Relaxed structures from a DFT study of interstitial Cr in InAlP2 (P-4m2)

They can include metastable forms and reference structures, such as a clean host or a free molecule. Learned potentials proposed many of the starting structures, and made any amorphous part.

A periodic cell (Al12CrIn12P24, charge +4, atomic moments summing to 1.9 μB), relaxed in r2SCAN:
49
Lattice="-4.0164 -8.0328 -5.6938 4.0164 -8.0328 5.6938 -8.0328 4.0164 5.6938" pbc="T T T"
Al -6.133 -5.915 -2.854
Cr -4.016 -8.035 -2.846
P -5.964 -8.038 -1.614
P -2.063 -8.033 -1.598
P -2.04 -12.095 -1.547
P -6.024 -3.998 -1.526
P -2.018 -3.973 -1.538
In -8.024 -3.991 0.017
In -4.024 -4.017 0.007
In -4.02 -8.033 0.214
P -7.981 -6.007 1.542
P -7.991 -1.987 1.539
P -4.042 -2.005 1.525
P 0.013 -14.12 1.607
P -4.017 -10.096 1.569
P -0.032 -10.084 1.577
P -4.026 -5.977 1.588
P -0.028 -5.979 1.572
P 0.007 -1.952 1.6
Al -6.02 -10.046 2.847
Al -9.933 -6.129 2.843
Al -2.118 -2.122 2.838
Al -6.013 -2.015 2.846
Al -9.919 -1.904 2.841
Al -2.033 -10.042 2.879
Al -6.02 -6.039 2.885
Al -2.031 -6.033 2.877
P -5.963 -12.053 4.115
P -5.991 -8.061 4.143
P -2.008 -8.037 4.127
P 1.947 -8.036 4.097
P -6.055 -4.017 4.134
P -5.954 0.026 4.101
P -2.042 -4.042 4.16
In -8.02 -7.928 5.58
In -7.988 -0.106 5.572
In -3.985 -8.013 5.691
In -0.026 -8.036 5.681
In -4.045 -4.038 5.707
In -0.034 -4.021 5.684
In -7.923 -4.019 5.799
In -4.104 -0.016 5.798
P -4.014 -6.029 7.244
P -0.017 -6.028 7.204
P -3.998 -2.038 7.247
Al -6.005 -6.021 8.507
Al -2.002 -6.002 8.5
Al -6.014 -2.019 8.512
In -4.017 -4.013 11.16

A periodic cell (Al12CrIn12P24, charge +2, atomic moments summing to 3.2 μB), relaxed in r2SCAN:
49
Lattice="-4.0164 -8.0328 -5.6938 4.0164 -8.0328 5.6938 -8.0328 4.0164 5.6938" pbc="T T T"
Cr -3.977 -8.038 -2.894
Al -6.046 -5.973 -2.85
P -1.985 -12.07 -1.556
P -1.986 -3.995 -1.558
P -5.993 -8.044 -1.529
P -1.965 -8.021 -1.523
P -5.986 -4.013 -1.537
In -3.987 -12.05 -0.003
In -7.983 -4.013 0.013
In -3.981 -4.019 0.005
In -8.039 -8.046 0.062
In -3.982 -8.03 0.148
P 0.046 -14.043 1.548
P -7.969 -2.001 1.541
P -3.994 -2.009 1.537
P 0.026 -2.028 1.55
P -3.972 -10.078 1.572
P 0.027 -10.065 1.554
P -7.969 -6.018 1.557
P -3.978 -5.988 1.583
P 0.026 -5.987 1.557
Al -5.982 -10.045 2.843
Al -9.946 -6.072 2.843
Al -2.041 -2.075 2.849
Al -5.979 -2.016 2.849
Al -9.932 -1.95 2.833
Al -1.972 -10.049 2.864
Al -5.98 -6.02 2.87
Al -1.974 -6.024 2.865
P -5.94 -12.059 4.118
P -5.952 -8.044 4.128
P -1.962 -8.037 4.126
P 1.996 -8.036 4.1
P -5.991 -4.012 4.147
P -5.948 0.007 4.119
P -1.983 -4.032 4.161
In -7.975 -7.966 5.6
In -7.979 -0.056 5.595
In -3.952 -8.027 5.69
In 0.023 -8.039 5.69
In -7.939 -4.007 5.745
In -3.988 -4.027 5.703
P -3.973 -6.031 7.242
P 0.032 -6.029 7.221
P -3.972 -2.025 7.255
Al -5.976 -6.03 8.51
Al -1.964 -6.026 8.516
Al -5.984 -2.007 8.519
In -3.983 -4.008 11.21

A periodic cell (Al12CrIn12P24, atomic moments summing to 3.5 μB), relaxed in r2SCAN:
49
Lattice="-4.0164 -8.0328 -5.6938 4.0164 -8.0328 5.6938 -8.0328 4.0164 5.6938" pbc="T T T"
Al -2.013 -10.039 -2.85
Al -6.031 -6.035 -2.857
Al -2.001 -6.029 -2.809
P -2.04 -12.05 -1.565
P -6.016 -8.035 -1.562
P -2.008 -8.043 -1.552
P -5.985 -4.023 -1.574
P -1.997 -4.016 -1.551
In -0.076 -11.977 0
In -4.017 -8.028 0.001
In -7.94 -4.099 0
In -3.998 -4.021 0.009
In -0.069 -0.08 -0.004
P -8.022 -2.009 1.545
P -4.01 -2.01 1.548
P 0.007 -14.061 1.553
P -4.01 -10.035 1.553
P -0.01 -10.015 1.566
P -8.03 -6.06 1.566
P -4.015 -6.028 1.559
P -0.003 -6.023 1.553
P -0.005 -2.036 1.562
Al -6.022 -10.038 2.812
Al -2.007 -6.016 2.847
Al -6.008 -2.012 2.844
Al -2.019 -10.035 2.854
Al 1.996 -10.046 2.855
Al -6.016 -6.02 2.854
Al -2.014 -2.014 2.853
P -6.014 -12.048 4.141
P -6.023 -8.035 4.144
P -1.99 -8.024 4.135
P 1.982 -8.028 4.13
P -6.032 -4.016 4.135
P -2.021 -4.017 4.144
P -6.024 -0.003 4.129
Cr -6.017 -10.054 5.708
In -0.002 -8.029 5.71
In -3.945 -7.945 5.707
In -8.031 -4.004 5.692
In -4.026 -4.002 5.691
In -0.019 -4.011 5.7
In -8.017 -0.015 5.689
In -4.012 -0.01 5.677
P -0.007 -6.015 7.25
P -4.022 -2.002 7.244
P -4.026 -5.985 7.271
Al -2.006 -6.028 8.549
Al -6.027 -2.005 8.532

A periodic cell (Al12CrIn12P24, charge +6), relaxed in r2SCAN:
49
Lattice="-4.0164 -8.0328 -5.6938 4.0164 -8.0328 5.6938 -8.0328 4.0164 5.6938" pbc="T T T"
P -3.993 -6.151 -4.05
Cr -4 -8.036 -2.818
Al -6.124 -5.892 -2.847
P -5.876 -8.045 -1.615
P -2.108 -8.024 -1.62
P -2.039 -12.093 -1.535
P -5.989 -3.995 -1.502
P -2.008 -3.958 -1.527
In -7.99 -3.995 0.033
In -3.998 -4.012 0.029
In -4.01 -8.039 0.284
P -4.001 -10.126 1.592
P -0.019 -10.09 1.599
P -7.959 -6 1.566
P -4.015 -5.961 1.611
P -0.021 -5.978 1.595
P -7.972 -1.988 1.557
P -4.028 -2.001 1.554
P 0.02 -1.881 1.64
Al -2.11 -2.145 2.842
Al -9.902 -1.869 2.84
Al -6.007 -10.041 2.866
Al -2.013 -10.041 2.893
Al -9.907 -6.142 2.851
Al -6.005 -6.04 2.915
Al -2.02 -6.047 2.892
Al -5.998 -2.02 2.873
P -5.921 -12.049 4.135
P -1.999 -8.046 4.15
P 1.942 -8.03 4.111
P -5.928 0.027 4.114
P -5.97 -8.065 4.162
P -2.017 -4.053 4.179
P -6.048 -4.016 4.151
In -8.005 -7.88 5.563
In -7.969 -0.159 5.556
In -3.974 -8.003 5.707
In -0.021 -8.044 5.695
In -4.034 -4.035 5.711
In -0.016 -4.039 5.702
In -7.877 -4.021 5.842
In -4.122 -0.019 5.835
P -0.001 -6.045 7.229
P -3.988 -6.025 7.26
P -3.979 -2.049 7.266
Al -5.983 -6.006 8.511
Al -1.983 -6.001 8.524
Al -6 -2.013 8.52
In -4.004 -4 11.121

A periodic cell (Al12CrIn12P24, charge +6, atomic moments summing to 3 μB), relaxed in r2SCAN with forces of up to 0.20 eV/Å left:
49
Lattice="-4.0164 -8.0328 -5.6938 4.0164 -8.0328 5.6938 -8.0328 4.0164 5.6938" pbc="T T T"
Cr -3.992 -8.031 -2.836
Al -6.106 -5.922 -2.827
P -5.94 -8.037 -1.591
P -2.034 -8.027 -1.593
P -2.01 -12.095 -1.531
P -6.016 -3.997 -1.508
P -1.989 -3.96 -1.519
In -8.016 -3.996 0.016
In -4.006 -4.001 -0.016
In -3.989 -8.029 0.202
P 0.026 -14.114 1.623
P -4 -10.098 1.586
P -0.025 -10.088 1.588
P -7.954 -6.017 1.561
P -3.989 -5.97 1.616
P 0.003 -5.978 1.577
P -7.981 -1.976 1.562
P -4.026 -2.01 1.572
P 0.031 -1.954 1.621
Al 1.999 -10.025 2.84
Al -5.99 -10.062 2.867
Al -2.014 -10.051 2.88
Al -9.91 -6.127 2.868
Al -5.989 -6.035 2.894
Al -1.976 -6.015 2.88
Al -2.075 -2.115 2.867
Al -6.007 -2.021 2.877
Al -9.92 -1.89 2.865
P -5.964 -12.057 4.143
P -5.99 -8.06 4.147
P -1.995 -8.036 4.127
P 1.96 -8.029 4.119
P -5.945 0.012 4.127
P -6.062 -4.024 4.156
P -2.02 -4.045 4.181
In -8.004 -7.941 5.611
In -7.973 -0.091 5.602
In -3.974 -8.008 5.669
In -0.013 -8.034 5.681
In -4.042 -4.042 5.674
In -0.004 -4.029 5.675
In -7.93 -4.022 5.821
In -4.072 -0.031 5.78
P -0.007 -6.027 7.245
P -4.012 -6.029 7.297
P -3.981 -2.053 7.289
Al -1.989 -6.014 8.542
Al -6.01 -2.015 8.536
In -4.015 -4.016 11.198

A periodic cell (Al12CrIn12P24, charge +1, atomic moments summing to 3.7 μB), relaxed in r2SCAN with forces of up to 0.11 eV/Å left:
49
Lattice="-4.0164 -8.0328 -5.6938 4.0164 -8.0328 5.6938 -8.0328 4.0164 5.6938" pbc="T T T"
Cr -3.982 -8.029 -2.851
Al -6.024 -5.992 -2.853
P -1.99 -12.059 -1.558
P -1.985 -4.008 -1.56
P -6.036 -8.035 -1.533
P -1.92 -8.032 -1.529
P -5.982 -4.012 -1.547
In -3.986 -12.05 -0.004
In -7.983 -4.009 0.002
In -3.979 -4.018 -0.005
In -8.041 -8.038 0.065
In -3.979 -8.032 0.078
P 0.036 -14.015 1.519
P 0.037 -2.051 1.519
P -7.98 -2.007 1.546
P -3.986 -2.01 1.534
P -3.975 -10.063 1.558
P 0.034 -10.068 1.559
P -7.979 -6.005 1.558
P -3.978 -6.003 1.562
P 0.035 -5.998 1.562
Al -5.981 -10.045 2.846
Al -9.974 -6.052 2.843
Al -9.969 -1.979 2.836
Al -5.979 -2.015 2.843
Al -2.008 -2.044 2.839
Al -1.972 -10.043 2.853
Al -5.979 -6.023 2.858
Al -1.973 -6.027 2.853
P -5.955 -12.053 4.131
P -5.955 -8.038 4.132
P -1.967 -8.035 4.136
P 2.017 -8.038 4.117
P -5.99 -4.015 4.145
P -1.97 -4.025 4.144
P -5.953 0 4.124
In -7.985 -7.983 5.623
In -7.984 -0.05 5.623
In -3.961 -8.032 5.697
In 0.033 -8.034 5.689
In -3.975 -4.027 5.688
In -7.938 -4.015 5.755
P -3.972 -6.027 7.242
P 0.031 -6.028 7.227
P -3.972 -2.034 7.254
Al -5.978 -6.03 8.523
Al -1.965 -6.022 8.527
Al -5.983 -2.01 8.533
In -3.981 -4.015 11.288

A periodic cell (Al12CrIn12P24, charge +3, atomic moments summing to 2.6 μB), relaxed in r2SCAN:
49
Lattice="-4.0164 -8.0328 -5.6938 4.0164 -8.0328 5.6938 -8.0328 4.0164 5.6938" pbc="T T T"
Al -6.098 -5.938 -2.852
Cr -4.034 -8.038 -2.848
P -2.034 -12.087 -1.551
P -6.008 -8.033 -1.55
P -2.04 -8.033 -1.572
P -2.012 -3.987 -1.551
P -6.022 -4.006 -1.523
In -8.024 -4.006 0.02
In -4.012 -4.015 0.004
In -3.981 -8.027 0.198
P -7.998 -1.991 1.535
P -4.034 -2.009 1.536
P 0.006 -14.088 1.566
P -4.019 -10.089 1.572
P -0.033 -10.084 1.561
P -8.002 -6.015 1.552
P -4.028 -5.975 1.59
P -0.035 -5.978 1.557
P -0.004 -1.987 1.564
Al -6.026 -10.05 2.845
Al -9.96 -6.103 2.846
Al -2.089 -2.095 2.846
Al -6.016 -2.012 2.849
Al -9.941 -1.933 2.837
Al -2.026 -10.049 2.876
Al -6.03 -6.028 2.881
Al -2.029 -6.02 2.877
P -5.966 -12.059 4.116
P -5.989 -8.053 4.129
P -2.004 -8.035 4.125
P 1.945 -8.04 4.091
P -6.05 -4.013 4.142
P -5.959 0.015 4.108
P -2.04 -4.03 4.17
In -8.011 -7.967 5.589
In -7.983 -0.062 5.581
In -3.991 -8.017 5.687
In -0.021 -8.04 5.688
In -4.045 -4.028 5.715
In -0.023 -4.021 5.688
In -7.95 -4.015 5.783
In -4.059 -0.012 5.771
P -4.012 -6.032 7.244
P -0.006 -6.029 7.214
P -4.014 -2.026 7.256
Al -6.014 -6.03 8.503
Al -1.997 -6.017 8.507
Al -6.029 -2.015 8.511
In -4.021 -4.012 11.171

A periodic cell (Al12CrIn12P24, charge +5, atomic moments summing to 1.3 μB), relaxed in r2SCAN:
49
Lattice="-4.0164 -8.0328 -5.6938 4.0164 -8.0328 5.6938 -8.0328 4.0164 5.6938" pbc="T T T"
Al -6.122 -5.911 -2.855
Cr -4.015 -8.034 -2.841
P -2.032 -12.096 -1.55
P -5.957 -8.037 -1.609
P -2.065 -8.029 -1.605
P -6.026 -3.994 -1.521
P -2.009 -3.966 -1.539
In -8.027 -3.993 0.003
In -4.019 -4.021 -0.01
In -4.017 -8.033 0.206
P -7.984 -6.011 1.546
P -7.994 -1.979 1.547
P -4.038 -2.009 1.54
P 0.013 -14.127 1.606
P -4.013 -10.096 1.579
P -0.029 -10.086 1.571
P -4.021 -5.973 1.599
P -0.023 -5.975 1.566
P 0.007 -1.945 1.602
Al -6.015 -10.053 2.848
Al -9.94 -6.129 2.848
Al -2.104 -2.125 2.837
Al -9.933 -1.895 2.847
Al -2.022 -10.044 2.87
Al -6.02 -6.036 2.881
Al -2.019 -6.035 2.867
Al -6.012 -2.018 2.85
P -5.971 -12.055 4.122
P -6.002 -8.06 4.14
P -2.007 -8.039 4.129
P 1.954 -8.033 4.097
P -6.07 -4.019 4.142
P -5.958 0.021 4.107
P -2.039 -4.05 4.165
In -8.028 -7.928 5.585
In -7.993 -0.104 5.577
In -3.992 -8.009 5.662
In -0.019 -8.037 5.667
In -4.05 -4.037 5.678
In -0.025 -4.016 5.669
In -7.937 -4.017 5.81
In -4.101 -0.022 5.78
P -0.014 -6.027 7.217
P -4.017 -6.031 7.256
P -4.001 -2.046 7.258
Al -6.02 -6.014 8.516
Al -1.996 -6.005 8.508
Al -6.025 -2.019 8.519
In -4.024 -4.014 11.168

A periodic cell (Al12CrIn12P24, charge +1, atomic moments summing to 3.8 μB), relaxed in r2SCAN:
49
Lattice="-4.0164 -8.0328 -5.6938 4.0164 -8.0328 5.6938 -8.0328 4.0164 5.6938" pbc="T T T"
Al -6.062 -6.044 -2.862
Al -2.032 -6.037 -2.862
P -2.027 -12.073 -1.563
P -6.084 -8.058 -1.583
P -2.033 -8.061 -1.557
P -6.054 -4.053 -1.557
P -2.045 -4.044 -1.562
Cr -2.034 -10.063 -0.015
In -4.13 -7.985 -0.012
In -8.064 -4.041 -0.013
In -4.045 -4.032 -0.006
In -0.03 -4.027 -0.02
P -4.038 -10.076 1.534
P -0.024 -10.069 1.541
P -8.053 -6.051 1.53
P -8.062 -2.042 1.545
P -4.046 -2.033 1.541
P -0.036 -2.03 1.533
P -0.03 -14.115 1.553
P -4.052 -6.031 1.555
P -0.034 -6.014 1.561
Al -6.067 -10.078 2.832
Al 2.004 -10.069 2.842
Al -2.046 -6.061 2.841
Al 1.986 -6.066 2.831
Al -10.066 -6.05 2.775
Al -6.064 -6.047 2.839
Al -6.051 -2.028 2.83
Al -2.039 -2.033 2.826
Al -2.033 -10.073 2.894
P -6.046 -12.077 4.119
P -6.015 -8.065 4.109
P -2.03 -8.058 4.139
P 1.98 -8.06 4.125
P -6.034 -4.037 4.116
P -2.061 -4.043 4.113
P -6.061 -0.03 4.126
In -7.968 -8.139 5.683
In -4.03 -8.066 5.696
In -0.017 -8.074 5.683
In 3.996 -8.069 5.665
In -0.102 -4.129 5.675
In -7.978 -3.959 5.694
In -4.047 -4.043 5.691
In -4.063 -0.026 5.678
P -4.043 -6.051 7.229
P -0.037 -6.078 7.245
P -4.047 -2.03 7.23
Al -2.046 -6.058 8.536

A periodic cell (Al12CrIn12P24, atomic moments summing to 3.4 μB), relaxed in r2SCAN:
49
Lattice="-4.0164 -8.0328 -5.6938 4.0164 -8.0328 5.6938 -8.0328 4.0164 5.6938" pbc="T T T"
Al -5.996 -6.035 -2.856
Al -1.998 -10.072 -2.826
P -1.981 -12.091 -1.558
P -1.973 -4.057 -1.558
P -6.041 -4.049 -1.559
P -5.962 -8.068 -1.53
P -2.009 -8.068 -1.533
In -4.009 -4.09 -0.062
In 0.002 -8.078 0.016
In -8.033 -4.054 0.002
In 0.006 -0.034 0.017
In -8.023 -8.069 0.079
In -3.972 -8.066 0.075
In -0.024 -4.058 0.07
P -8.04 -2.05 1.549
P -4.022 -2.096 1.537
P 0.015 -14.089 1.557
P -4.024 -10.104 1.563
P 0.001 -10.085 1.565
P 0.001 -6.081 1.58
P -8.029 -6.04 1.57
P -4.021 -6.031 1.568
P 0.017 -2.031 1.573
Al -2.01 -10.09 2.841
Cr -3.999 -0.032 2.845
Al -6.025 -10.088 2.86
Al -6.025 -6.059 2.861
Al -2.015 -6.061 2.854
Al -10.031 -2.054 2.854
Al -6.059 -2.082 2.851
Al -1.983 -2.065 2.852
P -6.02 -8.074 4.133
P -2.036 -8.079 4.12
P 2.033 -8.079 4.139
P -2.027 -4.061 4.136
P -6.028 -12.086 4.154
P -6.033 -4.062 4.155
P -6.07 -0.039 4.156
In -0.006 -8.073 5.613
In 0.005 -4.014 5.632
In -8.014 -8.069 5.702
In -4.021 -8.081 5.696
In -4.023 -4.06 5.695
P -4.026 -6.068 7.232
P -0.008 -6.013 7.223
P -4.013 -2.07 7.258
Al -6.016 -6.068 8.537
Al -2.045 -6.03 8.54
Al -6.017 -2.052 8.549

A periodic cell (Al12CrIn12P24, charge +1, atomic moments summing to 3.8 μB), relaxed in r2SCAN:
49
Lattice="-4.0164 -8.0328 -5.6938 4.0164 -8.0328 5.6938 -8.0328 4.0164 5.6938" pbc="T T T"
Al -6.038 -6 -2.867
P -2.043 -12.017 -1.593
P -6.046 -8.002 -1.578
P -2.051 -7.997 -1.593
P -6.026 -3.988 -1.586
P -2.016 -3.997 -1.567
In -0.086 -12.098 -0.028
In -4.028 -12.015 -0.014
In -8.044 -7.989 -0.027
In -4.048 -7.994 -0.025
In -0.095 -7.921 -0.023
In -8.033 -3.995 -0.039
In -4.026 -3.981 -0.023
P -0.014 -14.052 1.535
P -4.025 -10.002 1.523
P -0.001 -10.008 1.521
P -8.051 -5.989 1.525
P -4.021 -5.988 1.523
P -0.022 -5.97 1.547
P -8.038 -2.01 1.543
P -4.028 -1.981 1.534
P -0.01 -1.975 1.531
Al -6.022 -10.024 2.821
Al -2.03 -10.02 2.823
Al -10.053 -5.99 2.817
Al -6.034 -5.993 2.769
Al -2.032 -5.985 2.832
Al 1.987 -6.002 2.83
Al -10.056 -1.97 2.819
Al -6.024 -1.967 2.826
Al -2.016 -1.966 2.818
Al 2.001 -10.015 2.884
P -6.033 -12.02 4.114
P -6.025 -8.002 4.126
P -1.98 -8.006 4.098
P 2.005 -7.999 4.126
P -6.032 -3.988 4.13
P -2.001 -3.973 4.107
P -6.04 0.031 4.123
In -3.929 -8.083 5.677
In 0.006 -8.005 5.684
Cr -6.016 -6.001 5.674
In -3.944 -3.899 5.688
In -8.041 0.043 5.677
P -4.019 -5.993 7.229
P -0.004 -5.992 7.218
P -4.029 -1.941 7.251
Al -1.987 -5.998 8.526
In -4.015 -4.001 11.364

A periodic cell (Al12CrIn12P24, atomic moments summing to 3.4 μB), relaxed in r2SCAN:
49
Lattice="-4.0164 -8.0328 -5.6938 4.0164 -8.0328 5.6938 -8.0328 4.0164 5.6938" pbc="T T T"
Al -6.045 -6.042 -2.862
Al -2.018 -6.033 -2.859
Al -2.018 -10.052 -2.847
P -6.06 -8.034 -1.568
P -1.995 -8.039 -1.565
P -6.072 -4.032 -1.582
P -2 -4.03 -1.562
P -2.03 -12.05 -1.541
In -4.03 -8.082 -0.069
In -4.04 -4.031 -0.09
In -0.018 -12.06 0.007
In -8.056 -4.029 -0.004
In -0.01 -4.016 0.009
In -3.995 -12.057 0.066
In -0.05 -8.039 0.065
P -4.036 -6.082 1.526
P -8.058 -6.031 1.542
P -8.058 -2.017 1.532
P -4.04 -1.973 1.525
P -0.002 -2.005 1.547
P -0.017 -14.07 1.555
P -0.017 -10.062 1.571
P -4.038 -10.022 1.56
P -0.002 -6.011 1.566
Al 1.997 -10.051 2.849
Al -2.031 -10.048 2.846
Al -6.075 -6.061 2.842
Al -2 -6.052 2.845
Cr -4.033 -4.029 2.849
Al -6.078 -1.98 2.841
Al -1.995 -1.989 2.831
Al -6.041 -10.039 2.855
Al 1.999 -6.021 2.861
P -6.037 -12.056 4.124
P -6.052 -8.042 4.149
P -2.043 -8.048 4.13
P 2.015 -8.041 4.128
P -6.045 -0.001 4.146
P -6.096 -4.018 4.152
P -1.967 -4.017 4.154
In -0.013 -8.006 5.63
In -4.041 -8.04 5.687
In -4.034 -0.002 5.689
In -8.032 4.013 5.691
In -4.031 -4.013 5.767
P -4.034 -6.048 7.249
P -0.027 -6.06 7.251
P -4.03 -1.987 7.26
Al -2.029 -6.038 8.547

A periodic cell (Al12CrIn12P24, atomic moments summing to 3.4 μB), relaxed in r2SCAN:
49
Lattice="-4.0164 -8.0328 -5.6938 4.0164 -8.0328 5.6938 -8.0328 4.0164 5.6938" pbc="T T T"
Cr -3.974 -8.031 -2.852
Al -6.021 -5.994 -2.856
P -1.988 -12.059 -1.566
P -1.986 -4.011 -1.567
P -6.036 -8.034 -1.544
P -1.91 -8.03 -1.54
P -5.99 -4.015 -1.55
In -3.985 -12.052 -0.007
In -7.987 -4.013 0.007
In -3.979 -4.014 -0.006
In -8.024 -8.035 0.063
In -3.973 -8.025 0.071
P 0.035 -14.013 1.522
P 0.038 -2.059 1.526
P -7.979 -2.002 1.546
P -3.985 -2.01 1.54
P -3.974 -10.06 1.555
P 0.032 -10.067 1.554
P -7.978 -6.009 1.564
P -3.973 -6 1.565
P 0.034 -5.998 1.559
Al -5.978 -10.045 2.848
Al -9.977 -6.047 2.845
Al -9.972 -1.982 2.832
Al -5.978 -2.014 2.844
Al -2.002 -2.042 2.84
Al -1.969 -10.05 2.851
Al -5.977 -6.018 2.858
Al -1.968 -6.02 2.855
P -5.961 -12.056 4.13
P -5.959 -8.035 4.13
P -1.964 -8.036 4.124
P 2.018 -8.041 4.112
P -5.987 -4.013 4.147
P -1.98 -4.022 4.147
P -5.953 -0.001 4.127
In -7.99 -7.996 5.627
In -7.987 -0.04 5.624
In -3.958 -8.03 5.693
In 0.033 -8.04 5.688
In -3.979 -4.022 5.699
In -7.95 -4.014 5.756
P -3.977 -6.029 7.249
P 0.031 -6.028 7.225
P -3.974 -2.025 7.264
Al -5.987 -6.035 8.526
Al -1.962 -6.029 8.529
Al -5.99 -2.01 8.537
In -3.983 -4.021 11.297

A periodic cell (Al12CrIn12P24, charge +1, atomic moments summing to 3.8 μB), relaxed in r2SCAN:
49
Lattice="-4.0164 -8.0328 -5.6938 4.0164 -8.0328 5.6938 -8.0328 4.0164 5.6938" pbc="T T T"
Al -2.015 -10.033 -2.85
Al -6.038 -6.035 -2.849
Al -2.006 -6.028 -2.787
P -2.037 -12.047 -1.572
P -6.017 -8.035 -1.562
P -5.988 -4.022 -1.572
P -2.009 -8.043 -1.544
P -2.001 -4.015 -1.542
In -0.084 -11.972 -0.001
In -4.019 -8.029 0
In 0 -8.02 0.006
In -7.939 -4.097 0.004
In -4.002 -4.022 0.015
In -0.074 -0.084 -0.006
P 0.006 -14.061 1.545
P -4.008 -10.039 1.543
P -4.013 -2.007 1.547
P -0.008 -10.018 1.567
P -8.031 -6.058 1.568
P -4.016 -6.031 1.557
P -0.002 -6.022 1.554
P -8.027 -2.007 1.554
P -0.008 -2.032 1.563
Al -6.021 -10.039 2.79
Al -6.016 -6.012 2.846
Al -2.006 -6.016 2.843
Al 1.998 -10.051 2.854
Al -2.019 -10.036 2.853
Al -5.998 -2.011 2.855
Al -2.017 -2.014 2.854
P -6.014 -12.047 4.145
P -1.989 -8.025 4.13
P 1.985 -8.032 4.124
P -6.033 -4.018 4.144
P -2.02 -4.018 4.14
P -6.024 -0.001 4.138
P -6.022 -8.037 4.15
Cr -6.019 -10.047 5.705
In 0 -8.031 5.702
In -3.934 -7.948 5.706
In -4.02 -4.002 5.688
In -0.018 -4.012 5.688
In -8.021 -0.013 5.697
In -4.008 -0.01 5.678
P -0.001 -6.015 7.24
P -4.023 -2.002 7.241
P -4.021 -5.988 7.27
Al -1.999 -6.039 8.538
Al -6.026 -2.006 8.532

A periodic cell (Al24CrIn24P48, charge +2, atomic moments summing to 3.2 μB), relaxed in r2SCAN:
97
Lattice="0 8.0328 11.3876 8.0328 -12.0491 0 8.0328 12.0491 0" pbc="T T T"
In 4.032 -4.025 0.006
In 8.032 -4.017 0.002
In 12.031 -4.026 0.005
In 4.033 0 0.007
In 8.032 0 0.003
In 12.028 0.001 0.008
In 8.032 4.02 0.002
P 8.033 -10.012 1.542
P 8.032 -6.052 1.547
P 4.035 -2.009 1.547
P 12.026 -2.009 1.545
P 4.04 2.014 1.539
P 12.024 2.013 1.541
P 8.026 10.017 1.547
P 8.03 -2.01 1.554
P 8.031 2.011 1.552
P 4.015 6.023 1.551
P 12.047 6.023 1.55
P 8.03 6.051 1.553
Al 6.017 -6.025 2.84
Al 10.042 -6.026 2.84
Al 2.077 2.072 2.842
Al 13.986 2.069 2.844
Al 6.015 6.025 2.844
Al 10.044 6.024 2.844
Al 10.102 9.977 2.848
Cr 8.035 12.045 2.794
Al 6.032 -2.016 2.857
Al 10.026 -2.019 2.855
Al 6.034 2.019 2.855
Al 10.026 2.017 2.854
Al 5.953 9.977 2.85
P 6.026 -4.026 4.138
P 10.036 -4.027 4.139
P 6.027 0.001 4.132
P 10.037 -0.001 4.132
P 6.033 4.025 4.14
P 10.033 4.023 4.139
P 2.011 0.008 4.176
P 14.051 0.005 4.174
P 2.016 4.031 4.157
P 14.05 4.031 4.155
P 6.019 8.018 4.16
P 10.045 8.019 4.158
In 8.032 -8.02 5.69
In 8.031 -4.015 5.687
In 4.086 -0.002 5.742
In 8.032 0.005 5.692
In 11.976 -0.006 5.742
In 4.036 4.025 5.693
In 8.033 4.013 5.697
In 12.03 4.024 5.691
In 3.999 8.027 5.696
In 8.032 8.017 5.7
In 12.062 8.028 5.695
In 8.031 12.053 5.85
P 8.03 -6.021 7.241
P 8.03 -2.008 7.235
P 4.016 2.02 7.24
P 8.031 2.004 7.243
P 12.046 2.017 7.237
P 4.027 6.025 7.241
P 8.03 6.017 7.247
P 12.035 6.024 7.239
P 4.024 10.029 7.249
P 12.039 10.03 7.247
P 8.03 10.002 7.277
P 8.031 14.106 7.28
Al 6.022 -1.999 8.518
Al 10.037 -2.001 8.518
Al 6.025 2.02 8.536
Al 10.034 2.019 8.534
Al 2.014 6.017 8.511
Al 6.026 6.021 8.546
Al 10.032 6.021 8.543
Al 14.044 6.017 8.511
Al 6.005 14.057 8.547
Al 10.054 14.058 8.55
Al 6.016 10.038 8.564
Al 10.044 10.038 8.563
P 6.001 -0.001 9.817
P 10.065 -0.001 9.815
P 2.034 4.028 9.829
P 6.028 4.015 9.842
P 10.036 4.013 9.841
P 14.028 4.027 9.827
P 2.052 8.031 9.808
P 6.026 8.027 9.841
P 10.038 8.027 9.839
P 14.011 8.031 9.808
P 6.026 12.056 9.84
P 10.039 12.056 9.839
In 8.03 -4.018 11.218
In 8.034 0.07 11.287
In 8.03 15.991 11.289
In 4.022 12.062 11.386
In 12.041 12.061 11.386
